Computed values

crystal; space group; system; method; remark; result
Int2 of Ge-O bond breaking in Ge(OGeH3)2(OH)-OGeH3 by H2O2 in aqueous solution (cluster model of GeO2, O-O bond of the reagent kept); -; "3 further explicit waters, etchant at 1 mol/L, associative path; at this point: adduct"; B3LYP-D4/C-PCM; -; distance between the central Ge and the leaving O 1.994 Å
MoC; P-6m2; vacancy-mediated Fe diffusion, Mo-site substitutional–vacancy pair, vacancy also on the Mo site; PBEsol on r2SCAN geometries; "not checked against measurements; activation energies built on it missed their lab check"; "activation energy for migration within the (001) plane 3.22 eV; Em (3D), upper bound 3.57 eV; highest transition-state energy among the impurity hops, referenced to the ground-state impurity–vacancy complex 2.73 eV"
amorphous Ga-Zn oxide (Ga:Zn = 1:1); -; "O atom (bonded to 1 Ga and 2 Zn; 3.37 Å from the defect) at an O vacancy with one H 3.9 Å away (charge -1; as H on metal; the missing O was bonded to 3 Ga; the metals nearest to the vacant site are Ga at 1.3 Å, Ga at 1.5 Å, Zn at 1.8 Å, Zn at 3.2 Å and Zn at 3.3 Å)"; DFT-r2SCAN; "not checked against measurements; a learned potential made the glass; metals trap two of the electrons; without the cell's charged background, about 0.2 eV higher per unit of positive charge; with the core hole its sign may differ"; "initial-state O 1s core-level shift (CLS) from the mean O binding energy in the defect-free film -0.46 eV; initial-state O 1s core-level binding energy shift relative to the same atom in the defect-free structure 0.04 eV"
non-crystalline In–Ga–Zn oxide with [In]:[Ga]:[Zn] = 3:2:1; -; O atom (neighbours Ga at 1.86 Å (which has 4 O), Zn at 2.10 Å (5 O), In at 2.13 Å (6 O), In at 2.44 Å (5 O)), quenched sample no. 2, free of defects, convolved with a 1 eV broadening function, energies calibrated on the observed peak of ZnO; r2SCAN with a full core hole; "not checked against measurements; a learned potential made the glass"; "peak absorption cross section at the oxygen K edge (1st peak out of 2) 1.12 Mb; O K-edge absorption cross section at the 2nd of 2 peaks 0.85 Mb"
amorphous In-Ga-Zn oxide (In:Ga:Zn = 1:1:4); -; "O atom (bonded to 1 Ga and 3 Zn; 3.20 Å from the defect) at an O vacancy (charge +2; the missing O was bonded to 1 In, 1 Ga and 2 Zn; nearest metals Zn at 2.1 Å, Zn at 2.3 Å, Ga at 2.3 Å, In at 2.6 Å and Ga at 2.9 Å)"; DFT-r2SCAN; "not checked against measurements; a learned potential made the glass; without the cell's charged background, about 0.2 eV higher per unit of positive charge; with the core hole its sign may differ"; "initial-state O 1s core-level shift (CLS) from the mean O binding energy in the defect-free film 0.47 eV; initial-state O 1s core-level binding energy shift relative to the same atom in the defect-free structure -0.01 eV"
GaN:Mg,Zr (16.7 and 16.7 cat%, respectively), layered hexagonal structure with the layers fixed flat; -; εxx = εyy = +2% referred to the wurtzite phase's (0001) plane, one SQS realization, Ga32Mg8Zr8N48; HSE06 on r2SCAN+rVV10 geometries; this method missed its lab check; theoretical bandgap energy (counting any defect levels) 2.38 eV
NiAl; Pm-3m; vacancy-mediated Hf diffusion, starting from Hf_Ni + V_Ni, lowest-energy pair with Hf moved to the Al site; DFT-r2SCAN; "not checked against measurements; the host rearranges differently round the pair and the lone vacancy"; solute–vacancy binding enthalpy at 0 K (positive when the pair is bound) 0.43 eV
zinc–oxygen bond breaking in Zn(OH)(H2O)2–OIn(OH)2(H2O) on reaction with H3PO4 in water (cluster model of an oxide of indium, gallium, zinc or tin, for example IGZO or ITO); -; with 3 extra explicit water molecules and 1 M etchant, route where the new group first attaches to the metal; r2SCAN-D4/SMD//B3LYP-D4; "this method missed its lab check; includes the metal's uptake of water; the metal may hold too few waters; forms with a further bridge, which can be much lower, were left out"; "free energy of the pre-reaction complex with respect to the isolated reactants at 25 °C -83.9 kJ/mol; Gibbs energy of activation Δ‡G for TS1 measured from the isolated reactants (formation of the Zn-O bond, 25 °C) -74.4 kJ/mol; free energy at 25 °C of the intermediate with the bond unbroken and a new non-aqua ligand on the metal centre, relative to the isolated reactants -94.9 kJ/mol; free energy of the second transition state (Zn–O bond breaking and hydrogen transfer) with respect to the isolated reactants at 25 °C -65.1 kJ/mol"
NbAl3; I4/mmm; vacancy-mediated Mo diffusion, starting from Mo_Al + V_Al, lowest-energy pair with Mo moved to the Nb site; PBEsol on r2SCAN geometries; "not checked against measurements; an upper bound; activation energies built on it missed their lab check"; "activation energy for migration within the (001) plane 1.58 eV; Em (3D), upper bound 1.89 eV; highest transition-state energy among the impurity hops, referenced to the ground-state impurity–vacancy complex 1.32 eV"
Ge (Fd-3m) with Zn on 1.56% of the Ge sites (6.8×10²⁰ cm⁻³); -; periodic array of neutral dopants, at the undoped r2SCAN lattice, no spin-orbit coupling, conduction band edge taken at L; HSE06 on r2SCAN geometries; not checked against measurements; "band velocity at EF normalised to the undoped value after correction for band folding by the dopant array 1.01; spectral weight retained by the unfolded band at EF 74 %; Zn-derived fraction of the band at the Fermi level EF 5.5 %; host band weight on the substitution site before doping (at the Fermi surface) 1.6 %"
TiB2; P6/mmm; Cd substituting for B (Cd_B), chemical-potential range limited by precipitation of the pure elements or by vacancies forming spontaneously, without other compounds as competing phases; optB86b-vdW on r2SCAN geometries; "not checked against measurements; may not be converged with the cell's size"; "defect formation energy of dissolved Cd, Ti-rich chemical potentials, bulk Cd reference 6.51 eV; defect formation energy of dissolved Cd, B-rich chemical potentials, bulk Cd reference 8.15 eV"
VC; Fm-3m; bound F–vacancy pair, with the vacancy on the V site,, F coordinated by 5 V and 10 C, host C displaced from the lattice sites; DFT-r2SCAN; run without spin, though r2SCAN would give the crystal moments; "lowest of the three local vibrational mode energies of F (host atoms fixed) 33 meV; second-lowest of the three local vibrational mode energies of F (host atoms fixed) 34 meV; ħω_max of the three F modes (fixed host) 40 meV"
SiH3Cl* → SiH2Cl* + H*, Ni/Si-terminated NiSi(111), 1.9 acac nm⁻² precoverage; -; 1.54 nm² cell, acac: acetylacetonate; RPBE//rev-vdW-DF2; "getting through the layer probably has a higher barrier; the clean surface's cell may differ in width; the clean surface's value is doubtful; it binds differently on the clean surface"; ΔΔE_TS (covered − clean, each vs. gas phase) 0.05 eV
hydroxylated (101) face of α-cristobalite SiO2 with 4.9 OH nm⁻² present as single silanols; -; "band of the Si-O stretch of OH bonded to Si (mixed with the bend of OH bonded to Si; motion of the slab's own bonds; the lower in wavenumber of 2 such; one mode per cell) at the reacting site before the step O-MoCl4* + N2H4 → O-MoCl3(NHNH2)* + HCl (earlier: MoCl5 binds at O-H and loses Cl as HCl), in-plane cell area of 1.6 nm²"; DFT-PBEsol; -; average length of the stretching bonds 1.633 Å
single antimony adatom on the clean (100) surface of silicon with a p(2×2) buckled-dimer reconstruction; -; -; transition-state theory on rev-vdW-DF2 with r2SCAN+rVV10's prefactor; "the same calculation in r2SCAN+rVV10 missed its lab check on barriers; the search for paths was incomplete; the adatom is metastable, as it's lower once it enters or rearranges the surface"; "site-to-site jump frequency per path along the easiest direction at 25 °C 1.1e+06 s⁻¹; site-to-site jump frequency per path along the easiest direction at 100 °C 1.9e+07 s⁻¹; site-to-site jump frequency per path along the easiest direction at 250 °C 5.1e+08 s⁻¹; site-to-site jump frequency per path along the easiest direction at 400 °C 3.2e+09 s⁻¹"
fluorinated hexagonal wurtzite (P6_3mc) ZnO(10-10) with 11.9 F/nm²; -; ligand transfer F* + SiI4 → I* + SiFI3, which hands I to a top Zn atom (originally bonded to 4 F and 1 O), surface area of 1.34 nm² per cell; r2SCAN+rVV10; the surface is metastable, as it has a lower form; "interatomic I-Zn distance in the activated complex (bond made by the reaction) 2.95 Å; interatomic Si-F distance in the activated complex (bond made by the reaction) 2.10 Å; silicon-iodine distance in the transition-state geometry, for the bond that breaks 2.56 Å; r‡(F-Zn), shorter of two cleaved bonds 2.04 Å; F-Zn distance at the transition state, a bond that the reaction breaks, longer of two 2.07 Å; lower bound on the imaginary frequency of the transition state 53 cm^-1"